With r2SCAN+rVV10, we obtain for Cl4 Pu1 Sr1 (C2/c, monoclinic) a distance to the convex hull of 0.0 meV atom⁻¹, a cohesive energy of 4.46 eV atom⁻¹, a D_calc of 4.92 g/cc and a formation energy with SOC of -2.592 eV atom⁻¹. With r²SCAN, we obtain for Sc5ZrIn4 (P4/mmm) a bulk modulus K of 73 GPa. With r²SCAN, we obtain for FeAuZn6 (P4/mmm) an occupation n_3d per Fe atom of 7.0, an EF-referenced center of mass of the occupied Fe 3d partial DOS of -2.63 eV, an occupation n_5d per Au atom of 9.8, an EF-referenced center of mass of the occupied Au 5d partial DOS of -5.66 eV, an occupation n_3d per Zn atom of 10 and an EF-referenced center of mass of the occupied Zn 3d partial DOS of -7.99 eV. Calculations on Au3 Mg2 Sn1 Y3 (Amm2, orthorhombic) with r²SCAN (remark: metallic, and in good metals electrons carry most of the heat) yield a Pugh's ratio B/G of 2.31, a vl of 3.97 km s⁻¹, a vt of 2.08 km s⁻¹, a vm of 2.33 km s⁻¹, a characteristic Debye temperature Θ of 245 K and a theoretical minimum κL of 0.56 W m⁻¹ K⁻¹.